Simulation summary

With r2SCAN, we obtain for the (110) face of RuSn2 (I4/mcm) (top layer a half layer of Sn, then Sn) a half the trace of the surface stress tensor (tensile positive) of 1.3 N/m. With HSE06, we obtain for the (20-1) face of SrTi(PO4)2 (C2/c) (top layer a half layer of SrO2, then 2 O, from the bulk band edges) a valence band maximum below the vacuum level of 8.85 eV.